Calculated properties

DD-PBE0 on HSE06 geometries gives a Mn–F defect pair (Mn_Ga–F_N) in α-GaN (charge +2, spin 2, about Cs symmetry, nucleus: Ga with 4 N at 1.94 to 1.98 Å, 3.14 Å from the atom with the most spin, mean of 2 alike) a quadrupole coupling eQVzz/h of ⁶⁹Ga of 10.3 MHz and a net spin on the atom (in its Voronoi cell) of 0.010 electrons.
PBEsol on HSE06 geometries predicts that a Ti–F defect pair (Ti_Ga–F_O) in monoclinic Ga₂O₃ (charge +1, spin 1/2, on the O site with 3 Ga at a mean 1.91 Å and the Ga site with 6 O at a mean 2.00 Å, about C1 symmetry, nucleus: Ga with 6 O at 1.93 to 2.09 Å, 3.03 Å from the atom with the most spin) has a quadrupole coupling eQVzz/h of ⁶⁹Ga of 7.92 MHz and a net spin on the atom (in its Voronoi cell) of 0.015 electrons.